DFT results

DFT (PBEsol) run on Mo3WO12 (P1), -1.5% biaxial strain in the (001) plane finished: static dielectric constant = 29.9